Simulation summary

According to band alignment (HSE06, as a correction to r2SCAN+rVV10), the (11-20) surface of ferroelectric LiTaO3 [R3c] (against: InP) (remark: a learned potential puts a cut that couldn't be used 0.36 J/m² lower) has a HSE06 CBO vs. InP at the lowest-energy facet of 0.52 eV, a HSE06 valence band offset (hole barrier) from InP at the most stable surface of 3.47 eV and a HSE06 limiting barrier height for carriers from InP of 0.52 eV.
At the band alignment (HSE06, as a correction to r2SCAN+rVV10) level, NbNa₂KS₄(101) [P4̄2₁c] (against: InP) (remark: about 1.8 eV less on a face of like energy) shows a HSE06 CBO vs. InP at the lowest-energy facet of 2.23 eV.